According to SevenNet-0 (machine-learned potential), cubic NaMnH3 (Pm-3m) (remark: not the ground state) has a volume per atom of 9 Å3/atom. At the PBEsol level, monoclinic TiSiN2O (Cc) (biaxially strained by +2.4% in the (001) plane, cell otherwise fixed) shows a ΔE vs. the undeformed cell of 14.75 meV per atom and a mean in-plane stress (negative in compression) of 6.962 GPa. According to HSE06@PBE, monoclinic PbGeO2 (Cm) (at 2 GPa) has a theoretical band gap of 2.1 eV. At the SevenNet-0 (machine-learned potential) level, rhombohedral ordered In0.2Sc0.8N (R3m) shows an incompressibility of 141 GPa. According to LDA, triclinic CrBr2 (P-1) (+0.5% equibiaxial strain in (001)) has a total magnetic moment per atom of 0.0 μB/atom. According to PBE, monoclinic ZrTa2C3 (C2/m) (Immm ordered phase) has a cell parameter a of 5.569 Å, a b-axis lattice constant of 9.644 Å, a unit cell dimension c of 3.213 Å, a crystal density of 11.52 g/cm^3 and a mean nearest-neighbour distance of 2.252 Å. At the r²SCAN level, tetragonal ordered GaP0.5As0.5 (P-4m2) (+1% equibiaxial strain in (100)) shows a min. optical phonon freq. at Γ (imag. as negative) of 75.62 cm⁻¹, an average electronic part of the relative permittivity of 10.51 and a n∞ (orientational average) of 3.242. At the PET-OMat-S (machine-learned potential) level, rhombohedral In4NPSb2 (R3m) shows a volume per atom of 28 Å3/atom.